Computed values

Formula & System & Method & Remark & Result \\
\hline
HCl-assisted H2O2 oxidation of the Si-Si bond of the Si model cluster SiH(SiH3)F-SiH3 in aqueous solution & +3 explicit H2O, [preassociated etchant] = 1 M, stepwise oxidation & DLPNO-CCSD(T)/CBS//B3LYP-D4 plus ωB97M-V/SMD solvation & this method missed its lab check & ΔG_RC relative to isolated reactants (T = 25 °C) 14.0 kJ/mol; ΔG of the adduct intermediate with respect to the separate reactants at 25 °C 74.6 kJ/mol; Gibbs energy of the second transition state relative to the separated reactants (2 Si-O bonds form, Si-Si breaks, O-O breaks and H transfer, 25 °C) 99.6 kJ/mol; ΔG of the product complex vs. separated reactants (25 °C) -518.7 kJ/mol \\
the aqueous cleavage of the Si-Si bond of SiF3-SiH(SiH3)2 (a cluster model of silicon) by HF & 3 further explicit waters, etchant at 1 mol/L, associative path & LC-ωPBE-D3(BJ)/SMD//B3LYP-D4 & this method missed its lab check & ΔG_RC relative to isolated reactants (T = 25 °C) 23.1 kJ/mol; Gibbs free energy of the first transition state (Si-F bond formation and H transfer) relative to the separated reactants at 25 °C 31.7 kJ/mol; free energy of intermediate 1 (adduct) at 25 °C with respect to the separated reactants 1.5 kJ/mol; Gibbs free energy ΔG at 25 °C of the second transition state, in which the Si–Si bond breaks, referenced to infinitely separated reactants 103.6 kJ/mol; second-intermediate free energy referenced to the free reactants (bond broken, entering group bonded to the centre, 25 °C) 96.0 kJ/mol; ΔG of the product complex vs. separated reactants (25 °C) -78.2 kJ/mol \\
HF attack on a GeH2(OH)-SeGeH3 cluster representing GeSe with Ge–Se bond rupture in aqueous medium & 3 extra explicit H2O, [etchant] = 1 M, associative pathway & LC-ωPBE-D3(BJ)/SMD//B3LYP-D4 & this method missed its lab check & ΔG_RC relative to isolated reactants (T = 25 °C) 18.9 kJ/mol; ΔG‡(TS1) relative to separated reactants (Ge–F formation + 2 H transfers, 25 °C) 57.7 kJ/mol; ΔG of the adduct intermediate with respect to the separate reactants at 25 °C 56.1 kJ/mol; relative free energy of TS2 at 25 °C (Ge-Se cleavage, separated reactants taken as zero) 66.4 kJ/mol; ΔG of the product complex vs. separated reactants (25 °C) 39.3 kJ/mol \\
attack of NH2O⁻ on SiF3-CH2SiH3 (a cluster representing SiC or SiCO) with Si–C cleavage in water & 3 extra explicit H2O, [etchant] = 1 M, associative pathway & PBE0-D3(BJ)/SMD//B3LYP-D4 & this method missed its lab check & ΔG_RC relative to isolated reactants (T = 25 °C) 27.1 kJ/mol; free energy of intermediate 1 (adduct) at 25 °C with respect to the separated reactants -41.6 kJ/mol; relative free energy of TS2 at 25 °C (Si-O bond formation, separated reactants taken as zero) 3.6 kJ/mol; Gibbs free energy change from the separated reactants to the second intermediate, an adduct, at 25 °C -5.6 kJ/mol; ΔG(separated reactants → TS3) at 25 °C with 3 H transfers in TS3 25.6 kJ/mol; ΔG(separated reactants → adduct IM3) at 25 °C -3.8 kJ/mol \\